First-principles data

compound  case  functional  remark  result
4H-carborundum  Si-on-C antisite defect paired with a F interstitial, quasi-cubic (k) C site, total magnetic moment 1 μB for q = +2 and 0 μB for q = +1, metastable configuration for q = +1  r2SCAN  one charge is never the lowest (negative U); the carrier changes its orbital on the way; one charge would lose its carrier to a band; such barriers missed their lab check, and real ones can be far lower  activation barrier for capture of an electron at charge +2, Marcus model 1.77 eV; height of the crossing point above the initial-state minimum in the configuration coordinate diagram, hole capture at q = +1 0.16 eV; Marcus barrier for hole capture in charge state +1 0.15 eV
diamond cubic elemental silicon  substitutional In dopant paired with a Ni interstitial, μ_tot(q = 0) = 1 μB, μ_tot(q = -1) = 0 μB, q = 0 in a metastable atomic configuration  DD-r2SCAN  depends on the cell's size; such barriers missed their lab check, and real ones can be far lower  Marcus barrier for hole capture in charge state -1 0.42 eV